Simulation summary

- NbIrCo2 in P4/mmm, ε_biax = +0.8% in the (110) plane: DFT (PBEsol) (remark: without LO-TO splitting) maximum zone-center phonon frequency (no LO-TO splitting) 234 1/cm
- TaRu3B in Pm-3m: DFT (r2SCAN) e-ph coupling constant 0.213, electron mean free path λ (300 K) 11.96 nm
- HfSn2O6 in P-31m: DFT (r2SCAN) static relative permittivity 16
- h-GaTe, -2.4% strain applied along the [1-100] axis: r2SCAN+D3(BJ) unit cell dimension a 4.002 Å, unit-cell parameter c 17.08 Å, volumetric mass density 5.452 g/cm^3, average nearest-neighbor distance 2.533 Å, minimum first-shell distance around Te 2.642 Å, longest Te bond length in the first coordination shell 2.659 Å; vs observed: unstrained GaTe (hexagonal, layered, P63/mmc): a = 4.02, c = 16.71 Å; unstrained GaTe (monoclinic, C2/m): density = 5.44 g/cm³
- Ir2FeNi in I-4m2: PET-OMat-S (machine-learned potential) K_0 186 GPa
- BCl in P42/nmc: DD-RSH-CAM computed smallest direct gap 6.324 eV
- MnHgCl2 in C2/m, +2.4% biaxial strain in the (010) plane, other dimensions held: PBEsol+DMFT maximum dynamically screened moment of a d shell in the paramagnetic state 4.859 μ_B, maximum instantaneous local moment of a d shell 4.873 μ_B
- LaIr2Al3 in P6/mmm: BLYP near-Fermi-level density of states (DOS, window half-width ≈ 0.2 eV) 0.596 states/eV per atom
- W3V in P4/mmm: hybrid DFT (HSE06) computed energy gap 0.0 eV
- MnCu in P4/mmm: rMS-RPBEl magnetic moment per atom 0.0 Bohr magnetons per atom
- Cd3In3P3Se2S in Cm: DFT (PBEsol) lowest Γ-point phonon frequency excluding acoustic modes (imaginary reported as negative) 42.88 1/cm
- ordered Zr2As0.75P0.25 in I4mm: DFT (r2SCAN) volumetric mass density 6.992 g/cm^3, average nearest-neighbor distance 2.773 Å, unit cell dimension a 5.517 Å, unit-cell parameter c 15.38 Å, average bond length from As to its 9 closest atoms 2.853 Å, average bond length from P to its 9 closest atoms 2.829 Å